At the PBEsol on rescaled r²SCAN geometries level, cleavage along a (001) plane doped with Hf at Mo sites in tetragonal molybdenum disilicide (#139) (C11b structure, 2.44 Hf per nm² or 1 per 4 primitive cells of the plane, neutral cell, cut between atomic planes 1.33 Å apart, with Si outermost on both sides) (remark: not checked against measurements) shows a W$_{sep}$(with Hf) − W$_{sep}$(pure) per Hf atom for rigid cleavage of -0.64 eV, a maximum traction under rigid separation (estimated at the r2SCAN peak-traction opening) of 34.2 GPa and an estimated change in peak cohesive stress (σ$_{max}$ − σ$_{max}$,pure)/σ$_{max}$,pure at the r2SCAN peak-traction opening of -4.6 %.